DFT results

Compound & Case & Method & Remark & Result \\
\hline
gas-phase NOI fragmenting into NO and atomic iodine & - & B2GP-PLYP-D3(BJ)//ωB97X-D3(BJ) & not checked against measurements & BDE at 0 K 0.56 eV \\
pair of neutral As and Bi atoms in vacuum & lowest state found, impact parameter b = 0, vs. E$_{cm}$ & scalar-relativistic LDA & not checked against measurements; lacks spin-orbit coupling, which matters here & turning-point distance for a collision energy of 1 eV 1.847 Å; turning-point distance for a collision energy of 3 eV 1.787 Å; turning-point distance for a collision energy of 10 eV 1.650 Å; turning-point distance for a collision energy of 30 eV 1.450 Å; turning-point distance for a collision energy of 100 eV 1.185 Å \\
scission of surface-bound CF$_{3}$C(O)CC(CF$_{3}$)O into surface-bound CC(CF$_{3}$)O and CF$_{3}$CO on Rh(111) & - & RPBE//rev-vdW-DF2 & - & activation barrier relative to the adsorbed reactant 0.85 eV \\
gaseous GaBr3(SMe2) & name: tribromo(dimethyl sulfide)gallium & binary-encounter-Bethe (BEB) theory on Hartree-Fock orbitals with an ωB97M-V threshold & not checked against measurements & maximum of the total ionization cross section σ$_{ion}$(E) for electron collisions 22.9 Å²; electron kinetic energy at the ionisation cross-section peak (E$_{peak}$) 67 eV \\